DFT results

3C-CSi [F-43m], Si interstitial, 3C polytype, charge +1, spin 1/2, about Cs symmetry, nucleus: C with 4 Si at 1.75 to 1.93 Å, 1.75 Å from the atom with the most spin by HSE06 (remark: this charge is never the stable one; the state is in doubt) → ¹³C hyperfine tensor eigenvalue with the smallest absolute value 12.2 MHz, principal ¹³C hyperfine coupling constant of intermediate magnitude 12.4 MHz, ¹³C hyperfine tensor eigenvalue with the largest absolute value 20.8 MHz, core spin-polarisation contribution to the ¹³C Fermi contact term -1.82 MHz
C [Fd-3m], vacancy of C next to interstitial H, charge -2, spin 1/2, about Cs symmetry, nucleus: C with 1 H at 1.10 Å and 3 C at 1.51 to 1.52 Å, 2.71 Å from the atom with the most spin by HSE06 → ¹³C hyperfine tensor eigenvalue with the smallest absolute value -7.26 MHz, principal ¹³C hyperfine coupling constant of intermediate magnitude -8.15 MHz, ¹³C hyperfine tensor eigenvalue with the largest absolute value -9.55 MHz, core spin-polarisation contribution to the ¹³C Fermi contact term 0.19 MHz